Simulation summary

Crystal; Space group; Functional; Remark; Highest phonon wavenumber at q = 0 (without LO–TO splitting) [cm-1]
FrV(PO4)2; C2/m, monoclinic; r2SCAN+U; "has imaginary modes; without LO-TO splitting"; 1238
CaWF5; C2/c; r2SCAN+U; without LO-TO splitting; 605
C12H14CuN4O5; C2; r2SCAN+rVV10; without LO-TO splitting; 3580
Cr2WF8; P-1, triclinic; r2SCAN+U; without LO-TO splitting; 631